Compound	Space group	Functional	Elastic shear modulus [GPa]	Young's modulus [GPa]
cubic Gd4Bi3	I-43d, cubic	r2SCAN+rVV10	32	82